Calculated properties

According to rev-vdW-DF2, pseudomorphic Co on V(110) (remark: the same calculation in r2SCAN+rVV10 missed its lab check on wetting) has an energy change per atom on transferring metal from its unstrained bulk to monolayer 1 (negative when it wets) of -0.21 eV, a per-atom energy of added monolayer 2 with the unstrained bulk metal as zero of 0.25 eV, a change in surface energy on adding the first monolayer, relative to the bulk metal of -0.53 J/m2, a monolayer binding energy per adatom, relative to atoms in vacuum, for the first ML (> 0 if bound) of 5.38 eV and a ΔE_bury per atom (first ML beneath one substrate layer) of 0.23 eV.
At the r²SCAN+rVV10 level, Co grown pseudomorphically on Mo(110) (remark: this method missed its lab check on wetting; the reference is hcp Co, though this method puts fcc lower) shows an energy change per atom on transferring metal from its unstrained bulk to monolayer 1 (negative when it wets) of 0.00 eV, a per-atom energy of added monolayer 2 with the unstrained bulk metal as zero of 0.20 eV, a per-atom energy of added monolayer 3 with the unstrained bulk metal as zero of 0.25 eV and a change in surface energy on adding the first monolayer, relative to the bulk metal of 0.01 J/m2.